DFT results

polar orthorhombic (Pca2_1) Hf₀.₅Zr₀.₅O₂, Sn on 6.25% of cation sites, uncompensated O vacancies on 1.56% of O sites, stress-free, one quasi-random Hf15Zr15Sn2O63 cell, single domain, axis 1 the long one and 3 along the polarization as counted from fluorite by r2SCAN (remark: not checked against measurements) → piezoelectric stress coefficient e33 -1.40 C m⁻², piezoelectric stress coefficient e31 -2.35 C m⁻², piezoelectric stress coefficient e32 -1.82 C m⁻², piezoelectric stress coefficient e15 -0.38 C m⁻², piezoelectric stress coefficient e24 0.62 C m⁻²
gas-phase reaction Mg(NMe2)2 → MgH(NMe2) + MeN=CH2 by ωB97M(2)//PBE0-D3(BJ) (remark: not checked against measurements) → 298 K reaction enthalpy 129.9 kJ mol⁻¹
decomposition CH₃C(O)CHC(CH₂)O* → CH₃C(O)CHCCH₂* + O* over Si-terminated IrSi(011), indexed with b < a < c by harmonic transition-state theory on rev-vdW-DF2 (remark: this method missed its lab check on barriers) → decadic logarithm of the forward rate coefficient in s⁻¹ at 200 °C -0.4, decadic logarithm of the forward rate coefficient in s⁻¹ at 300 °C 2.2, decadic logarithm of the forward rate coefficient in s⁻¹ at 400 °C 4.0, common logarithm of the rate constant of the back reaction in s⁻¹ per site, at 300 °C and unit coverages 9.1
gas-phase reaction SiH3(NEt2) → SiH3 + NEt2 by a collision-limit estimate on PBE0-D3(BJ) (remark: not checked against measurements) → log10 of an upper bound on the high-pressure rate constant in s⁻¹ at 200 °C -19.7, log10 of an upper bound on the high-pressure rate constant in s⁻¹ at 300 °C -13.1, log10 of an upper bound on the high-pressure rate constant in s⁻¹ at 400 °C -8.4
gas-phase dissociation AlH2(NHMe) → AlH2 + NHMe by B2GP-PLYP-D3(BJ)//ωB97X-D3(BJ) (remark: not checked against measurements) → bond cleavage energy at 0 K 4.33 eV
the gas-phase dissociation Co(NH2)(chd)⁺ → Co(chd)⁺ + NH2, chd: 1,3-cyclohexadiene by ωB97M-V//ωB97X-D3(BJ) (remark: not checked against measurements; a ground state's spin is unsure) → ΔE of dissociation at 0 K 2.69 eV
an isolated pair of neutral Rh and Hf atoms, lowest electronic state found, classical scattering by the repulsive part of the potential, by centre-of-mass energy by scalar-relativistic CCSD(T) (remark: not checked against measurements; less sure, as one determinant describes the pair poorly) → momentum-transfer cross section at 100 eV 4.65 Å², momentum-transfer cross section at 300 eV 3.17 Å², momentum-transfer cross section at 1000 eV 1.91 Å², momentum-transfer cross section at 3000 eV 1.08 Å²
amorphous phase of In-Ga-Zn-O with 2:1:1 cation stoichiometry, Zn atom (bonded to 4 O; 2.69 Å from the defect) at interstitial H (charge -1; as a hydroxyl; nearest metals In at 2.5 Å, Zn at 2.5 Å, In at 2.6 Å, In at 2.6 Å and Zn at 2.7 Å) by LAK on r2SCAN geometries (remark: such values missed their lab check; a learned potential made the glass; metals trap two of the electrons, and in HSE06 such forms are almost never as stable as charge +1) → ⁶⁷Zn quadrupole coupling C_Q (eQV_zz/h) 34.2 MHz